Crystal & System & Theory & Remark & Result \\
\hline
clean W(110) & reaction [C6H6N]* + MoO2Cl2 → Cl* + [C6H6N]MoO2Cl* at a full inhibitor layer of aniline (bound by aniline → C6H6N* + ½ H2; 2.7 per nm²), A = 1.48 nm² per cell & r2SCAN+rVV10 & not checked against measurements & reaction energy (from the separated reactants to the adsorbed products) -0.80 eV \\
β-Si₃N₄(0001) with 6.0 Si-H/nm² and 6.0 NH/nm² & reaction N-H* + Ru(dmbd)(CO)3 → N-Ru(CO)3(dmbd·H)* (Ru(dmbd)(CO)3 = tricarbonyl(2,3-dimethylbutadiene)ruthenium), A = 1.50 nm² per cell & rev-vdW-DF2//r2SCAN+rVV10 & r2SCAN+rVV10 missed its lab check on barriers; a lower path may exist & activation barrier (from the adsorbed state) 3.16 eV; transition-state energy (relative to the separated reactants) 2.62 eV \\
O-terminated TiN(111) with 1 ML O on the sites of the next N layer and H on 1/3 of the O atoms & reaction O-H* + Mo(NtBu)2(NMe2)2 → O-Mo(NtBu)2(NMe2)* + HNMe2 (with further changes of bonds; Mo(NtBu)2(NMe2)2 = bis(tert-butylimido)bis(dimethylamido)molybdenum), A = 1.62 nm² per cell & RPBE//r2SCAN+rVV10 & not checked against measurements; other bonds change too & reaction energy (from the separated reactants to the separated products) -0.24 eV \\
aminated monoclinic HfO2(001), with 3.8 bridging NH2 and 3.8 bridging OH per nm² & reaction [C6H6N]* + HfCl4 → Cl* + [C6H6N]HfCl3 at a full inhibitor layer of aniline (bound by aniline + NH2* → C6H6N* + NH3; 3.8 per nm²), 1.06 nm² cell, gas at 10 Pa & transition-state theory on HSE06-D3(BJ)//r2SCAN+rVV10 & not checked against measurements; no saddle was found; the products lie above the transition state; the slab has a lower form; with estimated vibrations & log10 of the reaction probability per collision (250 °C) -10.0 \\
bare Co(0001) & reaction Hf(NEtMe)4 → C12H31HfN4* + H* (by C-H scission; Hf(NEtMe)4 = tetrakis(ethylmethylamido)hafnium), 1.47 nm² cell, gas at 10 Pa & transition-state theory on rev-vdW-DF2//r2SCAN+rVV10 & this method missed its lab check on sticking probabilities; assumes that the H is carried off; with estimated vibrations & log10 of the net rate per site in s⁻¹, ignoring competing reactions (150 °C) 4.1; log10 of the net rate per site in s⁻¹, ignoring competing reactions (250 °C) 4.1; log10 of the net rate per site in s⁻¹, ignoring competing reactions (350 °C) 4.0; log10 of the net rate per site in s⁻¹, ignoring competing reactions (450 °C) 4.0 \\
clean Ru(0001) & reaction RuO4 → RuO4* (between the inhibitors) at a full inhibitor layer of butanoic acid (bound by nPrCOOH → C4H7O2* + ½ H2; 6.3 per nm²), A = 1.57 nm² per cell & rev-vdW-DF2//r2SCAN+rVV10 & not checked against measurements; the inhibitors move aside, over an unknown barrier; the top may be a constrained point on the way into the layer & transition-state energy (relative to the separated reactants) 1.91 eV \\
clean Cu(111) & reaction [C2H3O2]* + Ru(PhEt)(Et-chd) → [C2H3O2]Ru(PhEt)* + Et-chd (Ru(PhEt)(Et-chd) = (1-ethyl-1,4-cyclohexadiene)(ethylbenzene)ruthenium) at a full inhibitor layer of acetic acid (bound by AcOH → C2H3O2* + ½ H2; 6.7 per nm²), 1.48 nm² supercell, gas pressure 10 Pa & transition-state theory on optB88-vdW//r2SCAN+rVV10 & not checked against measurements; from a constrained structure, not a true saddle; the true top may be higher; with estimated vibrations & log10 of the net rate per site in s⁻¹, ignoring competing reactions (150 °C) -13.2; log10 of the net rate per site in s⁻¹, ignoring competing reactions (250 °C) -10.6; log10 of the net rate per site in s⁻¹, ignoring competing reactions (350 °C) -8.8 \\
methylated amorphous SiO₂ with 2.8 × 10¹⁴ Si-CH₃/cm² and 1.4 × 10¹⁴ OH/cm² (SiOCH model) & reaction O-H* + CoCp(CO)2 → O-Co(CO)2* + CpH (CoCp(CO)2 = dicarbonyl(cyclopentadienyl)cobalt) at a full inhibitor layer of acetic acid (bound by AcOH + OH* → C2H3O2* + H2O; 0.7 per nm²), 1.45 nm² supercell, gas pressure 10 Pa & transition-state theory on HSE06-D3(BJ)//r2SCAN+rVV10 & not checked against measurements; one patch of a glass that a learned potential made; the slab may have a lower form; with estimated vibrations & log10 of the net rate per site in s⁻¹, ignoring competing reactions (150 °C) -24.9; log10 of the net rate per site in s⁻¹, ignoring competing reactions (250 °C) -20.4; log10 of the net rate per site in s⁻¹, ignoring competing reactions (350 °C) -17.2 \\
Si(110), with one H on each top Si atom & bis(cyclopentadienyl)ruthenium adsorbed, 1.25 nm² cell & transition-state theory on ωB97M-V//r2SCAN+rVV10 & not checked against measurements & Arrhenius activation energy of molecular desorption (250 °C) 0.41 eV; log10 of the rate constant of molecular desorption in s⁻¹ (150 °C) 11.2; log10 of the rate constant of molecular desorption in s⁻¹ (250 °C) 12.2; log10 of the rate constant of molecular desorption in s⁻¹ (350 °C) 12.8 \\
hydroxylated monoclinic ZrO₂(-111) with 4.5 bridging OH nm⁻² & tris(acetylacetonato)ruthenium adsorbed, 1.33 nm² supercell, gas pressure 10 Pa & transition-state theory on rev-vdW-DF2//r2SCAN+rVV10 & not checked against measurements; a lower, reacted state exists & log10 of the equilibrium fractional coverage by the intact molecule, ignoring reactions (250 °C) -7.1 \\